formula; space group; case; functional; remark; substitution energy [eV]
In1 La3 O6; Cmc21, no. 36; As substitutional on O (site 4 of 4), 1 in every 24 substituted; SevenNet-0 (machine-learned potential); -; 5.01
Cd1 Sb2; P-3m1, no. 164; P substitutional on Sb, 1 in every 18 substituted; LDA; doubtful: it includes the strain energy of another functional's geometry; 0.29
In2GaBAs4; Pmm2; N substituting for As (next to 2 B), 1 in 16; r2SCAN; -; 0.08
A15 Mo3Pt; Pm-3n, no. 223; Fe substitutional on Pt, 1 in every 8 substituted; HSE06; -; 0.48
Ba3 Ni1 O4; R-3c, no. 167; Co substitutional on Ni, 1 in every 4 substituted; HSE06; doubtful: it includes the strain energy of another functional's geometry; -0.43
C40 moly disilicide; -; Au substitutional on Si, 1 in every 18 substituted; PBEsol; doubtful; 1.90
Ga1 In8 Sn6; R-3, no. 148; Mg substitutional on In (13-fold site), 1 in every 16 substituted; r2SCAN; doubtful: it includes the strain energy of another functional's geometry; -0.17
Au1 La2 Ni4 Sb3; P-4m2, no. 115; Ag substitutional on Au, 1 in every 4 substituted; PET-OMAD-S (machine-learned potential); -; 0.44
delafossite silver aluminum oxide; R-3m, no. 166; Li substitutional on Al, 1 in every 16 substituted; HSE06; doubtful: it includes the strain energy of another functional's geometry; 7.15
Ir1 Pd1 Ti6; Pm-3, no. 200; Cu substitutional on Ir, 1 in every 4 substituted; r2SCAN; -; 2.04
In2 Pt1 Y6; P-62m, no. 189; Al substitutional on In, 1 in every 6 substituted; r2SCAN+SOC; -; 0.56
Co1 Si1 Ti1; P-62m, no. 189; vanadium substitutional on Ti, 1 in every 9 substituted; HSE06; doubtful: it includes the strain energy of another functional's geometry; -0.96